| crystal | symmetry | method | bulk modulus [GPa] |
|---|---|---|---|
| Hf5Zr3S4 | #8 | PET-OMat-S (machine-learned potential) | 123 |